| Compound | Space group | System | Functional | Remark | Result | experimental value |
|---|---|---|---|---|---|---|
| C3H7NO2Se | P212121 | - | r²SCAN+D3(BJ)-ATM | - | formation enthalpy -0.4 eV atom⁻¹ | - |
| C₂H₆Cl₂SO | P2₁, #4 | at a pressure of 6 GPa | r²SCAN+D3(BJ) | - | minimum optical phonon frequency ω_min at the Γ point (imaginary modes negative) 64.14 cm-1 | - |
| Au1 Cs2 H5 | I4mm, #107 | biaxially strained by -3% in the (001) plane, cell otherwise fixed | optB88-vdW | - | computed band gap E_g 1.2 eV | - |
| K1 Rb1 Te1 Zn1 | F4̄3m, #216 | - | r²SCAN | - | polycrystalline Poisson's ratio ν (Hill average) 0.260; aggregate compressional wave velocity V_P 2.753 km s⁻¹; S-wave velocity of the polycrystalline material 1.567 km s⁻¹; θ_D^el 155.2 K | - |
| Cd2 Ga1 Li1 Te4 | I4̄2m, #121 | keeping the LiCd₂InTe₄ lattice | DD-r²SCANH | - | computed band gap E_g 2.2 eV | - |
| Al4 Co5 Cu1 | P4/mmm, #123 | - | PET-OMat-S (machine-learned potential) | without LO-TO splitting | highest phonon wavenumber at q = 0 (without LO–TO splitting) 396 cm-1 | - |
| B1 Ce1 Ir3 | Pm3̄m, #221 | - | PBEsol | - | spin polarisation of the electronic states near the Fermi level 38.55 %; G_H 60.33 GPa; modulus of elasticity (Hill average) 167.1 GPa; single-crystal elastic constant C11 387.0 GPa; single-crystal elastic constant C12 168.4 GPa; single-crystal elastic constant C44 39.61 GPa | - |
| Ba3 Ca1 La2 N4 | Pm, #6 | at a pressure of 1.5 GPa | PBEsol | - | atomic volume 24 Å^3/atom | - |
| Hg3Ag | Pmm2 | on the lattice of Au3Ag | HISS | - | computed band gap E_g 0.0 eV | - |
| tetragonal BaTiO₃ | - | - | AK13 | - | computed band gap E_g 2.3 eV | band gap = 3.3 eV (n-type) |
| CuAlF4 | P-43m | at 2 GPa | r²SCAN | - | atomic volume 13 Å^3/atom | - |
| Cr1 Rh3 | Pm3̄m, #221 | biaxially strained by +2% in the (001) plane, cell otherwise fixed | PBEsol+DMFT | - | computed band gap E_g 0.0 eV | - |
| Bi2 Te3 | P3̄m1, #164 | +2% (0001) biaxial strain | rev-vdW-DF2 | - | harmonic average of the effective mass of holes over crystal directions 0.191 mₑ; E_strain 4.602 meV/atom; mean in-plane stress (negative in compression) 1.137 GPa | unstrained Bi2 Te3 (R-3m): hole mass = 0.21 m_e (300 K) |
| Fe1 Pd7 | Fm3̄m, #225 | +1.5% (110) biaxial strain | r²SCAN | - | atomic volume 15 Å^3/atom | - |
| B3 C2 Gd2 | Cmmm, #65 | ε_[001] = +0.75%, uniaxial | PBEsol+U | - | mean density of states in a window of roughly ±0.2 eV centred on E_F 0.290 states/eV per atom; spin polarisation of the electronic states near the Fermi level -3.31 %; largest local magnetic moment (spin contribution) 6.918 μ_B | - |
| MoNbAs3 | C2/m | -2.4% biaxial strain in the (100) plane | PBEsol | - | atomic volume 17 Å^3/atom | - |